Formula, Space group, Case, Theory, Remark, Result
La2Pd3CuAl4, No. 115, "Ni dopant on a Cu site (NiCu), 1 in 4", DFT-HSE06, -, density of states within about 0.4 eV of the Fermi energy 0.568 states/eV per atom
V3W5, No. 123, "neutral vacant vanadium site (Va(V)) (site 1 of 2), 32-atom cell", r²SCAN+D3(BJ), -, density of states within about 0.4 eV of the Fermi energy 0.676 states/eV per atom
LaIrNi2, R3m, -, rev-vdW-DF2, -, density of states within about 0.4 eV of the Fermi energy 0.843 states/eV per atom
FeNi6Ag, No. 123, "Cr dopant on a Fe site (CrFe), 1 in 4", DFT-PBEsol, "doubtful: the run may have ended in a false, metastable or unconverged electronic or spin state", density of states within about 0.4 eV of the Fermi energy 1.141 states/eV per atom; degree of spin polarisation around EF -33.78 %; cell spin magnetic moment 20.31 μB
Gd3Ag3Si2Ge, No. 189, -, DFT-HSE06, -, density of states within about 0.4 eV of the Fermi energy 0.139 states/eV per atom; degree of spin polarisation around EF 3.81 %; max. atomic spin moment ms 7.088 μB
Mn8Os2SiGe, No. 12, -, HSEsol, -, density of states within about 0.4 eV of the Fermi energy 0.506 states/eV per atom; degree of spin polarisation around EF -25.96 %; max. atomic spin moment ms 3.789 μB
Ti5NbAl2C4, No. 156, "neutral vacant Nb site (VNb), 48-atom cell", rev-vdW-DF2, -, density of states within about 0.4 eV of the Fermi energy 0.376 states/eV per atom
MoIrCo2, No. 123, "neutral vacant Co site (VCo), 32-atom cell", DFT-PBEsol, -, density of states within about 0.4 eV of the Fermi energy 1.012 states/eV per atom; degree of spin polarisation around EF 0.69 %; cell spin magnetic moment 2.993 μB; max. atomic spin moment ms 0.415 μB
B1 indium monophosphide, -, -, r²SCAN+SOC, doubtful, density of states within about 0.4 eV of the Fermi energy 0.376 states/eV per atom
YPd2Al3, No. 191, -, DFT-HSE06, -, density of states within about 0.4 eV of the Fermi energy 0.332 states/eV per atom
WSn3S4Se4, R3m, "neutral Sn vacancy, 48-atom cell", MS-B86bl, -, density of states within about 0.4 eV of the Fermi energy 0.312 states/eV per atom
MnFe3Ni, No. 42, -, MVS, -, density of states within about 0.4 eV of the Fermi energy 0.723 states/eV per atom; degree of spin polarisation around EF -48.13 %; max. atomic spin moment ms 3.184 μB
SnSi3, No. 156, "neutral vacant Sn site (VSn) (site 2 of 2), 32-atom cell", DFT-HSE06, doubtful: a label or description may not fit the structure that was computed, density of states within about 0.4 eV of the Fermi energy 0.095 states/eV per atom
Ta7W5, Cmmm, -, AM05, -, density of states within about 0.4 eV of the Fermi energy 0.822 states/eV per atom
Co3Cu2, Cm, "neutral Co vacancy (site 6 of 6), 30-atom cell", r²SCAN+rVV10, -, density of states within about 0.4 eV of the Fermi energy 0.728 states/eV per atom; degree of spin polarisation around EF -62.12 %; cell spin magnetic moment 31.93 μB; max. atomic spin moment ms 1.998 μB
Zr5Rh2Pt, No. 69, -, DFT-r2SCAN, -, density of states within about 0.4 eV of the Fermi energy 1.046 states/eV per atom
CaLaGaSi, No. 38, "neutral native Si interstitial (Si(i)), 28-atom cell", DFT-PBEsol, -, density of states within about 0.4 eV of the Fermi energy 0.549 states/eV per atom
AuAg3, No. 139, "neutral vacant Ag site (VAg) (site 2 of 2), 32-atom cell", DFT-HSE06, doubtful, density of states within about 0.4 eV of the Fermi energy 0.228 states/eV per atom
La4ZnCdAs8, I-42m, -, DFT-r2SCAN, -, density of states within about 0.4 eV of the Fermi energy 0.225 states/eV per atom
La3Rh2AgIn3, No. 157, -, DFT-PBEsol, -, density of states within about 0.4 eV of the Fermi energy 0.683 states/eV per atom
Ba2Pd3AuIn4, No. 21, "La dopant on a Ba site (LaBa), 1 in 6", MS-PBEl, -, density of states within about 0.4 eV of the Fermi energy 0.569 states/eV per atom
Nb5As4, No. 87, "Sc dopant on a Nb site (ScNb) (12-fold site), 1 in 15", DFT-PBEsol, -, density of states within about 0.4 eV of the Fermi energy 0.506 states/eV per atom
Mg4CuGa, I422, "Ag substituting for Mg, 1 in 16", TM, -, density of states within about 0.4 eV of the Fermi energy 0.365 states/eV per atom
TiTa5Pt2, P-4m2, "neutral H interstitial, 32-atom cell", DFT-r2SCAN, -, density of states within about 0.4 eV of the Fermi energy 0.781 states/eV per atom